First-principles data

GGA-PBEsol predicts that a (211)-oriented surface of L21 Au2CuAl has a work function φ of 4.78 eV. r²SCAN gives Cu2HgO4 in I41/a (elements: metals) an E_form of the lowest-energy stoichiometric antisite pair of 2.44 eV. r²SCAN predicts that Cs2Ru8Ir4Al7Ge3Si2 in I4/mmm has a ΔHf of -0.63 eV/atom. r²SCAN gives a (100)-oriented surface of melilite-type Ba2ZnGe2OS6 a surface energy γ of 0.56 J m⁻².